Computed values

Compound  System  Theory  Remark  Phonon frequency at 50% cumulative lattice thermal conductivity [THz]  Phonon MFP at 50% thermal conductivity accumulation [nm]
3C-silicon carbide  Li_Si center, neutral, 3 unpaired electrons, 1e20 defects/cm³, 300 K, relaxation-time approximation  PBEsol (partly with r2SCAN force constants) + T-matrix and Boltzmann transport  the same calculation in r2SCAN missed its lab check; leaves out scattering by the defect's spin or reorientation; may not be converged in the phonon mesh; the change in the bonds probably reaches beyond the atoms calculated; from a small supercell, whose images affect the defect strongly  2.8  970